Simulation summary

crystal, case, functional, remark, reactant complex energy with respect to the isolated molecule and the empty glass [eV]
amorphous phase of GeSe, "reaction Ge-Ge + H2 → Ge-H + H-Ge of one molecule with one Ge-Ge bond, at one 2.5 Å bond picked for a low product, with the attacked Ge bonded to 3 Se and 1 Ge, and the leaving Ge to 4 Ge at angles of 82°, 107° and 112° to the bond", PBE0-D3(BJ) on r2SCAN+rVV10 geometries, not checked against measurements; a learned potential made the glass, 0.30
carbon-bridged OSG (SiCOH) with bridging CH2:O = 1:3 (model Si32C16O48H32), "reaction Si-C + H2S → Si-SH + H-C of one molecule with one Si-C bond, at a typical Si–C linkage of 1.85 Å, target Si bonded to 2 O and 2 C, leaving C to 2 H and 2 Si, with Si–C–X angles of 110°, 110° and 111°", r2SCAN on r2SCAN+rVV10 geometries, not checked against measurements; the glass is a bond-switching model, -0.30